Computed values

Calculations on GeSi (space group #62) with r²SCAN+rVV10 yield a ρ of 3.95 g cm⁻³, a ΔE vs. competing phases of 23 meV per atom and a crystal binding energy relative to isolated atoms of 4.42 eV per atom.
With strained cells' stresses (r²SCAN+rVV10), we obtain for pyrite-type CdS2 (space group #205) (temperature: 900, bands: hse06, carriers: electrons, doping: 19) a longitudinal elastic stiffness given to AMSET of 107 GPa.
With r2SCAN meta-GGA, we obtain for the Ga-Al compound GaAl3 (space group #221) a net magnetization of 0.0 μB per atom.
With HSE06 hybrid DFT, we obtain for ScGaAl2O6 (scandium gallium aluminum oxide) (space group #33) a calculated minimum vertical gap between the valence and conduction bands of 6.02 eV.
With r2SCAN meta-GGA, we obtain for CaPb2SnTe4 (space group R-3m) (temperature: 300) a lattice thermal conductivity κ_L in the c direction at 300 K from the phonon BTE with the r2SCAN functional of 0.62 W m⁻¹ K⁻¹.
With HSE06 hybrid DFT, we obtain for Mg2HgZnTe4 (magnesium mercury zinc telluride) (space group #82) a calculated minimum vertical gap between the valence and conduction bands of 2.12 eV and a calculated band gap with SOC of 1.83 eV.
Calculations on the Ti-Sn compound TiSn (space group #194) with r2SCAN meta-GGA yield a B_0 of 87 GPa.
With r²SCAN+rVV10, we obtain for the Ac-In compound AcIn3 (space group #194) an E_f of -0.6 eV per atom.
With HSE06 hybrid DFT, we obtain for HgF2 (mercuric fluoride) (space group #136) a calculated energy band gap of 2.9 eV.
With DFT (PBEsol), we obtain for NaBa4Be2Zr2B6O18Cl3 (space group #102) an E_f of -2.8 eV per atom.
Calculations on the Ba-Mg-Zn compound BaMgZn12 (space group #226) with r2SCAN meta-GGA yield a ρ of 6.75 g cm⁻³, a ΔE vs. competing phases of 28 meV per atom, a crystal binding energy relative to isolated atoms of 1.71 eV per atom and a DOS at E_F of 0.17 per eV per atom.
Calculations on V2Au3N (vanadium gold nitride) (space group #164) with r2SCAN meta-GGA yield an E_f of -0.5 eV per atom.
With r²SCAN+U, we obtain for LuVWO6 (lutetium vanadium tungsten oxide) (space group #33) an atomic volume of 11 Å3/atom.
With r²SCAN, intrinsic part, bands filled at 300 K, we obtain for Ta2B (space group I4/mcm) a r2SCAN spin Hall conductivity with spin polarization parallel to the spin current of 16 ħ/e S/cm and a spin Hall conductivity σ_SH from the r2SCAN meta-GGA of -839 ħ/e S/cm.
With r²SCAN's bands fitted to HSE06's (with spin-orbit coupling), we obtain for Se2S (space group #5) an energy gap E_g of the band structure used, at the HSE06+SOC level of 2.23 eV.
Calculations on the Ta-Ni-Pt compound TaNi2Pt (space group #31) with r2SCAN meta-GGA yield an E_f of -0.5 eV per atom.